Simulation summary

Crystal & System & Method & Remark & Result \\
\hline
amorphous InGaZnO4 & nearest metal to an H on metal at interstitial H (charge -1) & LAK ΔSCF on r2SCAN geometries & not checked against measurements; a learned potential made the glass; some sites include a lasting rearrangement of the glass; most sites probably have a lower form & scatter (1σ) of the core-level In 3d binding-energy shift (over 16 sites where that is In) 0.23 eV; scatter (1σ) of the core-level Zn 2p binding-energy shift (over 30 sites where that is Zn) 0.25 eV \\
CO adsorbed on Ru(0001) precovered with 13.8 O per nm² & 1.02 nm² cell & RPBE//rev-vdW-DF2 & the same calculation in rev-vdW-DF2 missed its lab check on clean surfaces & adsorption energy (negative if bound) -0.07 eV; change in adsorption energy from the clean surface (positive if weaker) 1.58 eV \\
the reaction SiH2Cl* → SiH2* + Cl* on Cu(111) & - & rev-vdW-DF2 & - & Si-Cl distance in the transition state (breaking bond) 2.76 Å; magnitude of the transition state's imaginary frequency (rigid slab) 81 cm-1; net Bader charge on the adsorbate in the transition state -0.28 e; zero-point correction to the forward barrier -0.03 eV \\
otherwise clean (2×4)-reconstructed (001) surface of InP with mixed dimers & reaction AsH2C(CH3)3(g) + CH3* → AsHC(CH3)3* + CH4(g) (exchange with a surface group; the molecule's H atom bonds to the surface group's C atom, and the rest of the molecule stays on the surface) at a surface In atom, a neighbouring P bears H, 2.77 nm² cell & HSE06-D3(BJ)//r2SCAN+rVV10 & not checked against measurements; a higher saddle may lie on the way; the barrier may be largely the molecule's release from another site & activation barrier (from the adsorbed state) 1.80 eV; transition-state energy (relative to the separated reactants) 0.70 eV; reverse barrier (from the adsorbed products) 2.37 eV; overall barrier (largest rise from any state to a later one, desorption included) 1.80 eV \\
amorphous SiO2 film surface with an areal OH density of 4.1/nm² & inhibitor layer of benzotriazole (bound by benzotriazole + OH* → C6H4N3* + H2O), 1.45 nm² cell & r2SCAN+rVV10 & this method missed its lab check on layers' densities and losses; one patch of a glass that a learned potential made; the full layer is unfavourable at 200 °C and 100 Pa; the slab has a lower form & reaction energy per added molecule (from 1.4 to 2.1 per nm²) 0.56 eV; reaction energy per added molecule (from 2.1 to 2.8 per nm²) 0.78 eV \\
acetylacetonate release SiH3OC(CH3)(CHC(CH3)(O))* → acac* + SiH3* on mixed Ni/Si-terminated NiSi(111) & acac: acetylacetonate & optB88-vdW//rev-vdW-DF2 & the same calculation in rev-vdW-DF2 missed its lab check & energy of the transition state relative to the gas-phase reactant -1.80 eV \\
step in which adsorbed CH3C and adsorbed O react to give adsorbed CH2C and adsorbed OH on Ir(211) & - & RPBE//rev-vdW-DF2 & - & activation barrier from the separately adsorbed reactants 1.64 eV \\
gaseous Ni(OH) & name: hydroxonickel & ωB97X-D3(BJ) & - & Ni-O distance 1.765 Å \\